Computed values

r²SCAN gives orthorhombic Ce3 Si4 (Immm, orthorhombic) a V/N of 22.5 A^3/atom.